Calculated properties

Formula & Case & Method & Remark & C_Q(¹⁷O) [MHz] & Electric-field-gradient (EFG) asymmetry η \\
\hline
amorphous InGaZnO4 of low density (5.53 g/cm³) & O atom (bonded to 2 In and 2 Ga; 2.86 Å from the defect) at an O vacancy holding two H (charge +2; as one H on metal and a hydroxyl; the missing O was bonded to 2 In and 1 Zn; nearest metals In at 2.1 Å, In at 2.1 Å, Zn at 2.6 Å, Zn at 3.6 Å and Zn at 3.6 Å) & r2SCAN & such values missed their lab check; a learned potential made the glass; the sign means little, as η is near 1 & 2.48 & 0.97 \\